Calculated properties

PBEsol predicts that cadmium telluride (CdTe) in F-43m (in tension along [100], other stresses relaxed) has a true tensile stress (at 15% tensile strain) of 4.83 GPa, a true tensile stress (at 17.5% tensile strain) of 5.79 GPa, a true tensile stress (at 20% tensile strain) of 6.77 GPa, a true tensile stress (at 22.5% tensile strain) of 7.73 GPa, a true tensile stress (at 25% tensile strain) of 8.67 GPa and a true tensile stress (at 27.5% tensile strain) of 9.55 GPa. DD-PBE0 gives a-In-Ga-Zn-O (In:Ga:Zn = 10:1:1) containing an O_i defect (at a site where it rests at charge 0 as a peroxide ion, with O bonded to Zn at 2.10 Å, In at 2.28 Å, and O bonded to In at 2.18 Å, In at 2.19 Å, In at 2.37 Å) (remark: a learned potential made the glass; not checked against measurements, and a related check on crystals missed; a single hole may be bound too weakly; one site in one model; includes a lasting rearrangement of the glass) a transition level below conduction band (0/-1) of 0.33 eV, a transition level below conduction band (-1/-2) of 1.19 eV, a transition level above valence band (0/-1) of 2.47 eV and a transition level above valence band (-1/-2) of 1.61 eV. r2SCAN+rVV10 gives initially bare rutile TiO2(110), after adsorbing 5.2 HBr per nm² (1.15 nm² cell) (remark: sensitive to the slab's thickness) a mean Bader charge (added Br bonded to 1 Ti) of -0.38 e and a mean Br-Ti bond length (added Br bonded to 1 Ti) of 2.668 Å. r2SCAN+rVV10 + transition-state theory with a kT/h prefactor predicts that a regular As-As bond near the interface of Al2O3 on As-terminated In0.5Ga0.5As(001) (1.2 Å into the In0.5Ga0.5As from interface 2, the lower As-terminated (001) face of In0.5Ga0.5As against Al2O3, total charge 0, reaction: As-As + H2 → As-H + H-As) (remark: one path at one site in one model; a higher saddle may be missing; more than one step, with one saddle converged; not checked against measurements) has a log10 of the zero-point-corrected forward rate per second (at 125 °C) of 2.0, a log10 of the zero-point-corrected forward rate per second (at 400 °C) of 6.7, a log10 of the zero-point-corrected reverse rate per second (at 125 °C) of 1.7 and a log10 of the zero-point-corrected reverse rate per second (at 400 °C) of 6.5. HISS predicts that vacant O site near the boundary between non-crystalline HfO2 and non-crystalline InGa3Zn2O8 (2.0 Å into the amorphous HfO2 from interface 1, at a site bonded to 3 Hf + 1 Zn, Fermi level at the VBM of amorphous InGa3Zn2O8, against O2 molecules) (remark: one site in one model; includes a wider rearrangement of the stack; a lower structure may be missing; not checked against measurements) has a formation energy (charge +2) of -4.61 eV. LDA gives wurtzite AlN with Zn on 16.7% of the cation sites and Hf on 16.7% of the cation sites ((0001) film at +1% biaxial strain, one quasi-random Al32Zn8Hf8N48 cell) (remark: the same calculation in r2SCAN+rVV10 missed its lab check) an electromechanical coupling kt² of 19.5 %. harmonic transition-state theory on RPBE//rev-vdW-DF2 gives the elementary step SiH3OC(CH3)(CHC(CH3)(O))(ads) → acac(ads) + SiH3(ads) on the Ni(111) surface (acac: acetylacetonate) (remark: the path may rise further; it probably has a faster way to split; only an estimate, as no saddle converged) a log10 of the backward rate constant in s⁻¹ (300 °C, per site at unit coverages) of 5.0 and a log10 of the reaction probability per collision from the gas (300 °C) of -11.7. r2SCAN predicts that an O atom (bonded to 3 Ga at 1.83 to 2.07 Å) in amorphous Ga2O3 (defect-free, quenched sample 3) (remark: such values missed their lab check; a learned potential made the glass) has a quadrupole coupling C_Q of ¹⁷O of 4.30 MHz and a field-gradient asymmetry η of 0.37. PBEsol ΔSCF on r2SCAN+rVV10 geometries predicts that a surface Ru atom (bonded to H and 9 Ru; level with the adsorbate-free surface's top heavy atom; one of 4 alike) beside reacted SiH4 (split into SiH (on Ru) and 3 × H (on Ru)) on uncovered (0001) face of ruthenium (coverage 0.99 per nm²) (remark: its lab check passed, but had no case like this; other products may be lower) has a core-level Ru 3d5/2 binding energy (from the Fermi level, calibrated to one measured line) of 279.71 eV and a core-level Ru 3d5/2 binding-energy shift (relative to the substrate's own line) of -0.29 eV. HISS gives an intact H2 molecule in the interstitial space of amorphous In–Ga–Zn oxide (In/Ga/Zn = 3/1/1) (Fermi level at the conduction band minimum, against H2 gas) (remark: a learned potential made the glass; not checked against measurements) a standard deviation over sites beside voids of the formation energy (charge 0, where H2 stays whole) of 0.08 eV. HSE06 + a hydrogenic model with r2SCAN's band mass gives a Cu_i center in Al1 As4 In3 in P-43m (an ordered alloy) (remark: a lower state may be missing; spin-orbit coupling matters here, and is left out; less sure for a partly filled d or f shell; this method missed its lab check) a transition level above valence band (+1/0) of 1.04 eV and a transition level below conduction band (+1/0) of 0.00 eV. DD-RSH-CAM predicts that Ru on C's site in 4H-SiC in P63mc (on the 2a site with 4 Si neighbours at a mean 1.89 Å) has a distance from the Ru atom to its nearest neighbour, Si (charge +2) of 2.21 Å, a displacement of the Ru atom from the lattice site (charge +2) of 0.88 Å, a distance from the Ru atom to its nearest neighbour, Si (charge +1) of 2.21 Å, a displacement of the Ru atom from the lattice site (charge +1) of 0.61 Å, a distance from the Ru atom to its nearest neighbour, Si (charge 0) of 2.15 Å and a displacement of the Ru atom from the lattice site (charge 0) of 0.10 Å. ωB97X-D3(BJ) predicts that gaseous InH2(OiPr)⁻ (doublet, anion of: dihydrido(isopropoxo)indium) has a zero-point energy of 2.925 eV. optB88-vdW//rev-vdW-DF2 predicts that Al(CH3)3Cl* on Al/Co-terminated CoAl(110) (remark: the same calculation in rev-vdW-DF2 missed its lab check; some starts fell apart, so it may be short-lived) has a formation energy (against Al(s), CH4(g), HCl(g) and H2(g)) of -0.44 eV. r2SCAN+rVV10 predicts that the reaction MoF6 → MoF5* + F* at a full inhibitor layer of pyridine (bound by pyridine → C5H4N* + ½ H2; 4.5 per nm²) on bare TiN(100) (1.78 nm² cell) (remark: not checked against measurements) has a reaction energy (from the separated reactants to the adsorbed products) of -2.81 eV. HSE06 ΔSCF on r2SCAN+rVV10 geometries gives a surface N atom (bonded to 2 H and Al, and to Al of the adsorbate; donating 2 H bonds to N; level with the adsorbate-free surface's top heavy atom) beside the adsorbed product of the step N-H* + AlEt3 → N-AlEt2* + C2H6 on AlN(10-10) with one NH2 adsorbed at each top-layer Al site and one H at each top-layer N site (coverage 1.08 per nm²) (remark: its lab check passed, but had no case like this; the product may have lower forms) a core-level N 1s binding energy (from the vacuum level of the adsorbate-free surface, calibrated to one measured line) of 402.62 eV and a core-level N 1s binding-energy shift (relative to the substrate's own line) of 1.69 eV. RPBE//rev-vdW-DF2 predicts that the reaction SiH2CH2CHCH2* → CH2CHCH2* + SiH2* on Si-terminated IrSi(011) (axes b < a < c) (remark: not checked against measurements) has a reaction energy (each species adsorbed separately) of -0.18 eV. DD-PBE0 on HSE06 geometries predicts that a N_O center in o-hafnia in Pca2_1 (charge +2, spin 1/2, on the O site with 3 Hf at a mean 2.10 Å, about C1 symmetry, nucleus: Hf with 6 O at 2.05 to 2.20 Å and 1 N at 2.20 Å, 2.2 Å from the atom with the most spin) (remark: the electron may be partly the host's own; the isotropic part lacks core polarization) has an isotropic ¹⁷⁷Hf hyperfine coupling a of -13.3 MHz and an axial ¹⁷⁷Hf hyperfine coupling b (A∥ = a + 2b) of -0.21 MHz. BEEF-vdW on rescaled rev-vdW-DF2 geometries predicts that substitutional In at the Ta site 3.3 Å below the Si-terminated TaSi2(10-12) surface (remark: the same calculation in rev-vdW-DF2 missed its lab check on pure metals) has a substitution energy (In taken from gaseous InH3 minus 3/2 H2, Ta returned to solid Ta) of 2.11 eV and a segregation energy (from the like site 4.2 Å deep, negative if this site is favored) of -0.51 eV. r2SCAN+rVV10 gives perovskite-phase SrTiO3 with La occupying 1 of the Sr sites and Al occupying 1 of the Ti sites in 4 formula units (lowest arrangement found, (110) film at -2% biaxial strain, space group Pm) (remark: not checked against measurements; for one orientation of the dopants; its symmetry isn't settled) a share of O in the valence band edge of 0.96 and a share of Ti in the conduction band edge of 0.94. scalar-relativistic CCSD(T) predicts that a single gas-phase pair of neutral F and Y atoms (lowest electronic state found, relative to the separate atoms) (remark: not checked against measurements) has an interaction energy (0.15 Å apart) of 11526.8 eV, an interaction energy (0.2 Å apart) of 6777.9 eV, an interaction energy (0.25 Å apart) of 4281.6 eV, an interaction energy (0.3 Å apart) of 2807.7 eV, an interaction energy (0.35 Å apart) of 1909.9 eV and an interaction energy (0.4 Å apart) of 1346.7 eV. r2SCAN+rVV10//rev-vdW-DF2 gives the reaction Cu(hfac)(vtms)* → Cu(CF3C(O)CC(CF3)O)(vtms)* + H* on Al-terminated θ-CuAl2(001) precovered with 15.9 Al per nm² (1.83 nm² cell, hfac: hexafluoroacetylacetonate, vtms: vinyltrimethylsilane, SiC5H12) (remark: the same calculation in rev-vdW-DF2 missed its lab check on clean surfaces' barriers; the surface itself rearranges; a bond is so stretched that an adsorbate may be little more than its pieces; an adsorbed state may be short-lived; it may split as it lands; the barrier may be far too high, as the path may not begin at the reactant's lowest pose) an activation barrier from the adsorbed reactant of 2.73 eV. HSE06 gives C on O's site next to a vacancy of O in monoclinic ZrO2 in P21/c (charge -1, spin 1/2, on the O site with 4 Zr at a mean 2.21 Å and the O site with 3 Zr at a mean 2.09 Å, about C1 symmetry, nucleus: O with 3 Zr at 2.04 to 2.16 Å, 3.79 Å from the atom with the most spin) a principal ¹⁷O hyperfine value (smallest in size) of -4.06 MHz, a principal ¹⁷O hyperfine value (middle in size) of -4.23 MHz, a principal ¹⁷O hyperfine value (largest in size) of -8.90 MHz and a core-polarization part of the isotropic ¹⁷O hyperfine coupling of 0.99 MHz. harmonic transition-state theory on RPBE//rev-vdW-DF2 gives the dissociation of adsorbed SiH2F2 into adsorbed SiHF2 and H on the Co/Si-terminated CoSi(100) surface (remark: it probably has a faster way to split) a log10 of the forward rate constant in s⁻¹ (200 °C) of 9.7, a log10 of the forward rate constant in s⁻¹ (300 °C) of 10.3, a log10 of the forward rate constant in s⁻¹ (400 °C) of 10.7, a log10 of the backward rate constant in s⁻¹ (300 °C, per site at unit coverages) of 10.3 and a log10 of the reaction probability per collision from the gas (300 °C) of -0.6.